Calculated properties

crystal  space group  theory  average volume per atom [A^3/atom]
PN₂F₅  Immm, No. 71  HSE06+D3(BJ)  16
Ga₂AlBi₃  Pmm2, No. 25  DFT (PBEsol)  32